Simulation summary

## one adsorbed Al atom on an W(100) substrate
r²SCAN+rVV10 results
remark: the slab's magnetism may be an artefact
distance to the closest W atom at the transition state for the easiest surface hop: 2.58 Å
hTS of the easiest hop (zero at the clean surface's outermost atom): 1.84 Å
Bader partial charge at the lowest-barrier hop's transition state: 0.63 e
adatom spin moment magnitude (Hirshfeld) at the lowest-barrier hopping saddle point: 0.00 Bohr magnetons